Within PBEsol on rescaled r2SCAN geometries, an added nitrogen atom in amorphous TiN (mean over cells, without zero-point energy) (remark: not checked against measurements; a most stable site has a host atom moved to another place, and a lower one may have been missed; exchange with the host's own atoms wasn't searched, and may be easier; for H in metallic glasses such barriers are mostly above the measured ones; a learned potential made the glass) is found to have an activation barrier for diffusion of 3.28 eV.
an extra S atom in amorphous TaN (in one cell, at the highest saddle of the easiest endless path, with nearby atoms N 1.65, Ta 2.42, Ta 2.59, Ta 2.60, Ta 2.67, Ta 2.86, Ta 3.05, Ta 3.07 Å away, without zero-point energy) was studied in DFT (r2SCAN) (remark: not checked against measurements; the glass itself settled at a saddle, which makes this unsure; a most stable site has a host atom moved to another place, and a lower one may have been missed; for H in metallic glasses such barriers are mostly above the measured ones; a learned potential made the glass), where its activation barrier for diffusion equals 4.43 eV.
Within PBEsol on rescaled r2SCAN geometries, an added sulfur atom in amorphous Ti₃₅Si₂₂N₄₃ (mean over cells, without zero-point energy) (remark: not checked against measurements; a site's energy may be too low, if the glass itself settled; a most stable site has a host atom moved to another place, and a lower one may have been missed; the glass itself settled at a site, which makes this unsure; the glass itself settled at a saddle, which makes this unsure; for H in metallic glasses such barriers are mostly above the measured ones; a learned potential made the glass) is found to have an activation barrier for diffusion of 3.31 eV.
Within RPBE on rescaled r2SCAN geometries, an extra Cl atom in amorphous TaC (in one cell, at the highest saddle of the easiest endless path, with nearby atoms Ta 2.36, Ta 2.39, Ta 2.44, C 2.50, C 2.50, Ta 2.86, Ta 2.97 Å away, without zero-point energy) (remark: not checked against measurements; a site's energy may be too low, if the glass itself settled; a most stable site has a host atom moved to another place, and a lower one may have been missed; an unconverged hop may be higher; for H in metallic glasses such barriers are mostly above the measured ones; a learned potential made the glass) is found to have an activation barrier for diffusion of 3.74 eV.